DFT results

PBEsol+DMFT run on cubic Sr2FeTaO6 in Fm-3m finished: largest screened d-shell local moment in the paramagnetic phase = 4.678 μB, largest instantaneous d-shell moment m_inst = 4.709 μB
PBEsol+DMFT run on trigonal NiAg2In3 in P3m1 finished: largest screened d-shell local moment in the paramagnetic phase = 0.159 μB, largest instantaneous d-shell moment m_inst = 0.969 μB, quasiparticle mass enhancement 1/Z = 1.319
PBEsol+DMFT run on orthorhombic YMnGe2 in Cmcm (remark: not the ground state) finished: largest screened d-shell local moment in the paramagnetic phase = 2.181 μB, largest instantaneous d-shell moment m_inst = 2.672 μB
PBEsol+DMFT run on Fe2Rh5Pt in I4/mmm finished: largest screened d-shell local moment in the paramagnetic phase = 2.540 μB, largest instantaneous d-shell moment m_inst = 2.822 μB
PBEsol+DMFT run on cubic Ba2RuBiO6 in Fm-3m (remark: not the ground state) finished: largest screened d-shell local moment in the paramagnetic phase = 2.472 μB, largest instantaneous d-shell moment m_inst = 2.775 μB
PBEsol+DMFT run on tetragonal Fe3Cu in P4/mmm, keeping the Fe3Ir lattice finished: largest screened d-shell local moment in the paramagnetic phase = 2.305 μB, largest instantaneous d-shell moment m_inst = 2.624 μB
PBEsol+DMFT run on tetragonal Fe5Zn4Si in P4/mmm finished: largest screened d-shell local moment in the paramagnetic phase = 1.938 μB, largest instantaneous d-shell moment m_inst = 2.343 μB
PBEsol+DMFT run on tetragonal NbNi2Fe in P4/mmm finished: largest screened d-shell local moment in the paramagnetic phase = 1.781 μB, largest instantaneous d-shell moment m_inst = 2.282 μB, quasiparticle mass enhancement 1/Z = 2.829
PBEsol+DMFT run on tetragonal InMn2Rh3 in P4/mmm, -0.8% strain applied along the [001] axis finished: largest screened d-shell local moment in the paramagnetic phase = 3.821 μB, largest instantaneous d-shell moment m_inst = 3.948 μB
PBEsol+DMFT run on tetragonal Co3Ni2 in P4/mmm, (110)-plane biaxial strain: +2.25% finished: largest screened d-shell local moment in the paramagnetic phase = 1.117 μB, largest instantaneous d-shell moment m_inst = 1.699 μB, quasiparticle mass enhancement 1/Z = 2.547
PBEsol+DMFT run on hexagonal Zr2NiSbP in P63/mmc, keeping the Zr2NiAsP lattice finished: largest screened d-shell local moment in the paramagnetic phase = 0.019 μB, largest instantaneous d-shell moment m_inst = 0.972 μB, quasiparticle mass enhancement 1/Z = 1.029
PBEsol+DMFT run on bornhardtite (Co3Se4) finished: largest screened d-shell local moment in the paramagnetic phase = 0.508 μB, largest instantaneous d-shell moment m_inst = 1.565 μB, quasiparticle mass enhancement 1/Z = 1.504
PBEsol+DMFT run on VMnCoPd in Pmmm finished: largest screened d-shell local moment in the paramagnetic phase = 1.950 μB, largest instantaneous d-shell moment m_inst = 2.700 μB, quasiparticle mass enhancement 1/Z = 3.251
PBEsol+DMFT run on VO2(R), +1.5% shear, axes [110] and [001] finished: largest screened d-shell local moment in the paramagnetic phase = 0.700 μB, largest instantaneous d-shell moment m_inst = 1.596 μB, quasiparticle mass enhancement 1/Z = 2.029
PBEsol+DMFT run on tetragonal BaLaTi2O6 in P4/mmm, at 10 gigapascals finished: largest screened d-shell local moment in the paramagnetic phase = 0.161 μB, largest instantaneous d-shell moment m_inst = 1.260 μB, quasiparticle mass enhancement 1/Z = 1.346
PBEsol+DMFT run on tetragonal CaMnAsH in P4/nmm, at 15 gigapascals finished: largest screened d-shell local moment in the paramagnetic phase = 1.718 μB, largest instantaneous d-shell moment m_inst = 2.491 μB
PBEsol+DMFT run on tetragonal Ti3RuCoCu in P4mm finished: largest screened d-shell local moment in the paramagnetic phase = 0.304 μB, largest instantaneous d-shell moment m_inst = 1.651 μB, quasiparticle mass enhancement 1/Z = 1.273
PBEsol+DMFT run on hexagonal CsRbNiC2 in P-6m2, keeping the CsRbPtC2 lattice finished: largest screened d-shell local moment in the paramagnetic phase = 0.000 μB, largest instantaneous d-shell moment m_inst = 0.910 μB
PBEsol+DMFT run on CoNi2 in C2/m finished: largest screened d-shell local moment in the paramagnetic phase = 1.081 μB, largest instantaneous d-shell moment m_inst = 1.691 μB, quasiparticle mass enhancement 1/Z = 2.488
PBEsol+DMFT run on tetragonal Ta4Pd in I4/m finished: largest screened d-shell local moment in the paramagnetic phase = 0.037 μB, largest instantaneous d-shell moment m_inst = 0.861 μB, quasiparticle mass enhancement 1/Z = 1.006
PBEsol+DMFT run on rhombohedral Y2AlCo3 in R-3m, keeping the Y2FeCo3 lattice finished: largest screened d-shell local moment in the paramagnetic phase = 0.257 μB, largest instantaneous d-shell moment m_inst = 1.437 μB, quasiparticle mass enhancement 1/Z = 1.407
PBEsol+DMFT run on monoclinic W2VS3Se3 in Cm, (100)-plane biaxial strain: -3% finished: largest screened d-shell local moment in the paramagnetic phase = 0.342 μB, largest instantaneous d-shell moment m_inst = 1.809 μB, quasiparticle mass enhancement 1/Z = 1.223
PBEsol+DMFT run on hexagonal SrNiO3 in P63mc, (11-20)-plane biaxial strain: -1.5% finished: largest screened d-shell local moment in the paramagnetic phase = 0.000 μB, largest instantaneous d-shell moment m_inst = 1.174 μB
PBEsol+DMFT run on tetragonal Mn4NiAl5 in P4/mmm finished: largest screened d-shell local moment in the paramagnetic phase = 2.255 μB, largest instantaneous d-shell moment m_inst = 2.755 μB
PBEsol+DMFT run on Pt7Ni5 in Pmm2 finished: largest screened d-shell local moment in the paramagnetic phase = 0.522 μB, largest instantaneous d-shell moment m_inst = 1.061 μB, quasiparticle mass enhancement 1/Z = 1.792
PBEsol+DMFT run on SrCu2O3 in Pmmn finished: largest screened d-shell local moment in the paramagnetic phase = 0.790 μB, largest instantaneous d-shell moment m_inst = 0.919 μB
PBEsol+DMFT run on TiSi2C3 in Cmc21 finished: largest screened d-shell local moment in the paramagnetic phase = 0.049 μB, largest instantaneous d-shell moment m_inst = 1.447 μB
PBEsol+DMFT run on orthorhombic Sc3Hf2TaCo6 in Cmmm, keeping the Sc3Hf2TaIr6 lattice finished: largest screened d-shell local moment in the paramagnetic phase = 0.452 μB, largest instantaneous d-shell moment m_inst = 1.499 μB, quasiparticle mass enhancement 1/Z = 1.673
PBEsol+DMFT run on A15 V3Ge in Pm-3n finished: largest screened d-shell local moment in the paramagnetic phase = 0.301 μB, largest instantaneous d-shell moment m_inst = 1.889 μB, quasiparticle mass enhancement 1/Z = 1.322
PBEsol+DMFT run on monoclinic CrRh2Te4 in C2/m finished: largest screened d-shell local moment in the paramagnetic phase = 3.513 μB, largest instantaneous d-shell moment m_inst = 3.726 μB
PBEsol+DMFT run on hexagonal Mg2NiAl in P63/mmc, +0.75% strain applied along the [1-100] axis finished: largest screened d-shell local moment in the paramagnetic phase = 0.028 μB, largest instantaneous d-shell moment m_inst = 0.901 μB, quasiparticle mass enhancement 1/Z = 1.069
PBEsol+DMFT run on tetragonal Mn2Pt3Al in P4mm finished: largest screened d-shell local moment in the paramagnetic phase = 3.784 μB, largest instantaneous d-shell moment m_inst = 3.909 μB